Calculations on a C atom (in a molecule with no bond to the surface; bonded to 3 H and Si; one of 6 alike) of intact adsorbed SiMe3(NHSiMe3) on OH-terminated amorphous HfO2 (6.7 OH nm⁻²) (adsorbed at a surface density of 0.84 × 10¹⁴ per cm²) with r2SCAN ΔSCF on r2SCAN+rVV10 geometries (remark: not checked against measurements; one small patch, and a learned potential made the glass) yield a core-level C 1s binding-energy shift (relative to C bonded to 3 H and Si in gaseous SiMe3(NHSiMe3)) of -0.82 eV, an initial-state part of the C 1s shift (relative to C bonded to 3 H and Si in gaseous SiMe3(NHSiMe3)) of 0.26 eV and a final-state (screening) part of the C 1s shift (relative to C bonded to 3 H and Si in gaseous SiMe3(NHSiMe3)) of -1.08 eV.